Simulation summary

Ca2YAu2AgIn3 (space group Amm2) | DFT-r2SCAN | cell volume per atom 23.4 Å³ per atom
Fe-Co compound Fe₇Co (space group Fmmm) | PET-OMat-S (machine-learned potential) | cell volume per atom 10.7 Å³ per atom
Ir-Ni-Cu-Al compound Ir₂NiCu₂Al₅ (space group Amm2) | DFT-PBEsol | cell volume per atom 12.9 Å³ per atom
francium nickel chloride Fr₂NiCl₆ (space group Fm3̄m) | DFT-PBEsol | cell volume per atom 30.2 Å³ per atom
rhodium aluminum germanide Rh₂Al₂Ge (space group C2/m) | PET-OMat-S (machine-learned potential) | cell volume per atom 15.7 Å³ per atom
SrNiSO₂ (space group Cmcm) | DFT-PBEsol | cell volume per atom 14.6 Å³ per atom
ScNi2B2C (space group I4/mmm) | DFT-r2SCAN | cell volume per atom 10.0 Å³ per atom
BaBiS₂F (space group P4/nmm) | DFT-HSE06 | cell volume per atom 24.8 Å³ per atom